Simulation summary

Q: What does BEEF-vdW on rev-vdW-DF2 geometries give for an ordered monolayer of the alkyne C6H10 (R-C≡CH → RCC* + ½ H2, R = butyl) on unmodified cobalt (0001) (Γ = 5.44 molecules nm⁻², 2/cell) (remark: this kind of calculation missed its lab check; such changes were mostly too negative)?
A: The work function shift relative to the uncoated surface is -1.20 eV.

Task: estimate the LDA result for an anti-aligned ZrSe$_{2}$ bilayer with a lateral offset midway between those of AbC AcB and AbC BaC stacking (planes listed from the bottom, A/B/C for anions, vertical displacement field given as D/ε0, positive values point upward, atomic coordinates frozen) (remark: not checked against measurements; rough where the gap nearly closes).
Answer: total energy minus that of the AbC AcB-stacked structure, both at -2 V/nm 10.39 meV per unit cell, total energy minus that of the AbC AcB-stacked structure, both at -1 V/nm 11.15 meV per unit cell, total energy minus that of the AbC AcB-stacked structure, both at -0.4 V/nm 11.65 meV per unit cell, total energy minus that of the AbC AcB-stacked structure, both at 0 V/nm 11.97 meV per unit cell, total energy minus that of the AbC AcB-stacked structure, both at 0.4 V/nm 12.29 meV per unit cell and total energy minus that of the AbC AcB-stacked structure, both at 1 V/nm 12.74 meV per unit cell

Q: What does r²SCAN+rVV10 give for europium-doped tetragonal Hf$_{0.5}$Zr$_{0.5}$O$_{2}$ (space group P42/nmc) with Eu on 18.8% of its cation sites and compensating vacancies on 4.69% of its O sites (relaxed lattice parameters and positions (zero stress), one Hf$_{13}$Zr$_{13}$Eu$_{6}$O$_{61}$ SQS, no configurational averaging) (remark: not checked against measurements; the tetragonal cell is distorted, and is tetragonal only on average; nearer to cubic than to tetragonal)?
A: The mean optical dielectric constant is 4.77.

Q: What does ωB97M-V//ωB97X-D3(BJ) give for the gas-phase dissociation Si(NMe2)2(NEtMe) → Si(NMe2)2 + NEtMe (remark: not checked against measurements)?
A: The ΔE$_{diss}$(0 K) is 1.86 eV.

Task: estimate the RPBE + transition-state theory with r²SCAN vibrations result for Ta_Si–V_Si defect complex in SiTa$_{2}$ (I4/mcm, tetragonal) (remark: the same calculation in r2SCAN missed its lab check on diffusion in compounds).
Answer: lg D of the migrating defect in the [001] direction (c axis), D in cm² s⁻¹, 300 °C -20.3

Q: What does r2SCAN give for t-phase HfO$_{2}$ (space group P42/nmc) with 6.25 cation% Mg and 12.5 cation% Ta (relaxed lattice parameters and positions (zero stress), one Hf$_{26}$Ta$_{4}$Mg$_{2}$O$_{64}$ SQS, no configurational averaging) (remark: not checked against measurements; the tetragonal cell is distorted, and is tetragonal only on average)?
A: The mean optical dielectric constant is 4.73.

Task: estimate the PBE0-D3(BJ) result for the gas-phase reaction PbF2 → PbF + F.
Answer: Pb-F bond length to the leaving ligand in the reactant 2.036 angstrom, total Wiberg-Mayer bond order to the leaving ligand 0.66, relaxed force constant of the bond that breaks 289 N/m, QTAIM charge of the leaving ligand in the reactant -0.72 e and electronic dissociation energy to frozen fragments 479 kJ/mol

Task: estimate the transition-state theory on PBE0-D3(BJ) result for the gas-phase reaction V(OiPr)4 → VH(OiPr)3 + Me2CO (remark: not checked against measurements; the saddle lies below the separated products).
Answer: log10[k∞(200 °C)/s⁻¹] -7.4, log10[k∞(300 °C)/s⁻¹] -3.7 and log10[k∞(400 °C)/s⁻¹] -1.1